## Mo$_{4}$IrPt$_{2}$Ag (Pmm2, No. 25), +0.75% (001) biaxial strain
MACE-MPA-0 (machine-learned potential) results
volume: 15.6 Å³ per atom

## Y$_{3}$Si$_{6}$N$_{11}$ (P4bm, No. 100)
PBEsol results
volume: 11.8 Å³ per atom

## AlBa$_{2}$NbO$_{6}$ (P4/mmm, No. 123)
PBEsol results
volume: 12.7 Å³ per atom

## GeSi$_{2}$O$_{6}$ (C2, No. 5), +1% (001) biaxial strain
PBEsol results
volume: 13.3 Å³ per atom